Calculated properties

methylated a-SiO2 (SiOCH model) with 2.8 Si-CH3 and 1.4 OH per nm², reaction O-H* + Ru(tmm)(CO)3 → O-Ru(CO)3(tmm·H)* (Ru(tmm)(CO)3 = tricarbonyl(trimethylenemethane)ruthenium) at a full inhibitor layer of (dimethylamino)trimethylsilane (bound by SiMe3(NMe2) + H* → SiC3H9* + C2H7N; 0.7 per nm²), 1.45 nm² cell by ωB97M-V//r2SCAN+rVV10 (remark: not checked against measurements; one patch of a glass that a learned potential made; the slab may have a lower form) → transition-state energy relative to the separated reactants 1.42 eV, activation barrier relative to the adsorbed state 2.00 eV, ΔE‡ shift of the TS level by the inhibitor (inhibited − uninhibited, best site on each) 0.79 eV, final-state energy with products adsorbed, relative to reactants at infinite separation 0.17 eV
bare TiN(100) surface, reaction RuCp2 → C10H9Ru* + H* (by C-H scission, with the H going to the surface's N; RuCp2 = bis(cyclopentadienyl)ruthenium) at a full inhibitor layer of butylphosphonic acid (bound by BuPO3H2 → PC4H10O3* + ½ H2; 5.6 per nm²), 1.78 nm² cell by r2SCAN+rVV10 (remark: not checked against measurements; a surface atom is drawn up, over an unknown barrier; from a constrained structure, not a true saddle) → transition-state energy relative to the separated reactants 14.27 eV, ΔE‡ shift of the TS level by the inhibitor (inhibited − uninhibited, best site on each) 14.04 eV
hydrogenated amorphous silicon carbonitride (SiCN:H) with 39% H (modelled as Si36N22C28H54), reaction Si-H + H2S → Si-SH + H2 of one molecule with one Si-H bond, at one 1.49 Å bond picked as typical, with the attacked Si bonded to H at 1.49, N at 1.74, N at 1.75 and C at 1.88 Å, and the leaving H to 1 Si by r2SCAN+rVV10 (remark: barely checked against measurements; the glass is a bond-switching model; probably about 0.2 eV too low, to judge by coupled cluster on molecules) → TS energy (relative to the isolated molecule and bare glass) 1.89 eV, transition-state energy above the molecule's lowest state beside the bond 2.14 eV
clean Cu(111), reaction CoCp2 → C10H9Co* + H* (by C-H scission; CoCp2 = bis(cyclopentadienyl)cobalt) at a full inhibitor layer of butanethiol (bound by BuSH → C4H9S* + ½ H2; 6.1 per nm²), 1.48 nm² cell by optB88-vdW//r2SCAN+rVV10 (remark: not checked against measurements; a structure isn't fully relaxed; a surface atom is drawn up, over an unknown barrier; from a constrained structure, not a true saddle; includes a rearrangement of the surface; the inhibitors move aside, over an unknown barrier) → transition-state energy relative to the separated reactants 3.25 eV, activation barrier relative to the adsorbed state 3.75 eV, ΔE‡ shift of the TS level by the inhibitor (inhibited − uninhibited, best site on each) 3.24 eV
amorphous Si3N4 with 4.3 NH2 and 4.3 NH per nm², reaction [C4H6O2]H* + RuO4 → [C4H6O2]ORuO2(OH)* at a full inhibitor layer of butanoic acid (bound by nPrCOOH + NH2* → C4H7O2* + NH3; 4.3 per nm²), less one molecule per cell,, 1.16 nm² cell by HSE06-D3(BJ)//r2SCAN+rVV10 (remark: not checked against measurements; its edge-sharing tetrahedra may be unusually reactive; its electronic state is in doubt; one patch of a glass that a learned potential made; the slab has a lower form) → transition-state energy relative to the separated reactants 0.56 eV, activation barrier relative to the adsorbed state 0.95 eV
clean W(110), reaction Hf(NMe2)4 → C8H23HfN4* + H* (by C-H scission; Hf(NMe2)4 = tetrakis(dimethylamido)hafnium) at a full inhibitor layer of trimethoxy(phenyl)silane (bound by SiPh(OMe)3 → SiC9H13O3* + ½ H2; 1.3 per nm²), 1.48 nm² cell by optB88-vdW//r2SCAN+rVV10 (remark: not checked against measurements) → transition-state energy relative to the separated reactants -0.28 eV, activation barrier relative to the adsorbed state 1.02 eV, ΔE‡ shift of the TS level by the inhibitor (inhibited − uninhibited, best site on each) 2.64 eV
hydrogenated amorphous silicon carbide (SiC:H) with 42% H (modelled as Si40C44H60), reaction Si-Si + HF → Si-F + H-Si of one molecule with one Si-Si bond, at one 2.4 Å bond picked as typical, with the attacked Si bonded to 1 H, 1 C and 2 Si, and the leaving Si to 3 C and 1 Si at angles of 89°, 111° and 119° to the bond by r2SCAN+rVV10 (remark: barely checked against measurements; the glass is a bond-switching model; other bonds change too; probably about 0.2 eV too low, to judge by coupled cluster on molecules; the highest of 2 saddles) → TS energy (relative to the isolated molecule and bare glass) 1.51 eV, transition-state energy above the molecule's lowest state beside the bond 2.02 eV
amorphous Al2O3 with 7.2 OH per nm², reaction HfCp2Me2 → Hf(C5H5)2Me* + Me* (HfCp2Me2 = bis(cyclopentadienyl)dimethylhafnium), 1.11 nm² cell by rev-vdW-DF2//r2SCAN+rVV10 (remark: r2SCAN+rVV10 missed its lab check on barriers; one patch of a glass that a learned potential made; other bonds change too; the slab has a lower form) → transition-state energy relative to the separated reactants 0.39 eV
bare Ru(0001), reaction Ru(EtCp)2 → C14H17Ru* + H* (by C-H scission; Ru(EtCp)2 = bis(ethylcyclopentadienyl)ruthenium) at a full inhibitor layer of trichloro(propyl)silane (bound by Si(nPr)Cl3 → SiC3H7Cl* + 2 Cl*; 1.3 per nm²), less one molecule per cell,, 1.57 nm² cell by optB88-vdW//r2SCAN+rVV10 (remark: not checked against measurements) → transition-state energy relative to the separated reactants -1.90 eV, activation barrier relative to the adsorbed state 0.49 eV, ΔE‡ shift of the TS level by the inhibitor (inhibited − uninhibited, best site on each) -0.23 eV, final-state energy with products adsorbed, relative to reactants at infinite separation -2.63 eV
amorphous HfO2 surface bearing 6.7 OH groups per nm², reaction O-H* + Hf(NMe2)4 → O-Hf(NMe2)3* + HNMe2 (Hf(NMe2)4 = tetrakis(dimethylamido)hafnium) at a full inhibitor layer of 3-hexyne (bound by hexyne + H* → C6H11*; 2.5 per nm²), 1.19 nm² cell by optB88-vdW//r2SCAN+rVV10 (remark: not checked against measurements; a surface atom is drawn up, over an unknown barrier; an unconfirmed saddle; one patch of a glass that a learned potential made; the top may be a constrained point on the way into the layer) → transition-state energy relative to the separated reactants 0.52 eV, activation barrier relative to the adsorbed state 1.53 eV, ΔE‡ shift of the TS level by the inhibitor (inhibited − uninhibited, best site on each) 2.53 eV